Computed values

With r2SCAN meta-GGA, we obtain for Ni₂Pd [Fd3̄m] a total magnetic moment per atom of 0.5 μB per atom.
With r²SCAN+U+rVV10, we obtain for CsMnInBr₄ [P2₁/m] a total magnetic moment per atom of 0.0 μB per atom.